Calculated properties

[rev-vdW-DF2] surface reaction AlH2(Me-amd)(ads) → AlH2(ads) + Me-amd(ads) on Al/Ir-terminated IrAl(110), Me-amd: N,N'-dimethylacetamidinate (remark: the barrier may be far too high, as the path may not begin at the reactant's lowest pose; DFT didn't follow the whole path): Al-N bond length in the transition state (breaking bond) = 2.44 angstrom, rigid-slab imaginary frequency at the first-order saddle point, given as a positive number = 176 cm-1, net Bader charge of the adsorbate at the transition state = 0.10 e, zero-point vibrational energy correction to the forward reaction barrier = 0.01 eV
[rev-vdW-DF2] the reaction Al(CH3CH(CH2)CH3)(Me-amd)* → Al(CH3CH(CH2)CH3)* + Me-amd* on Al/Co-terminated CoAl(110), Me-amd: N,N'-dimethylacetamidinate: Al-N bond length in the transition state (breaking bond) = 2.62 angstrom, rigid-slab imaginary frequency at the first-order saddle point, given as a positive number = 50 cm-1, net Bader charge of the adsorbate at the transition state = 0.20 e, zero-point vibrational energy correction to the forward reaction barrier = 0.00 eV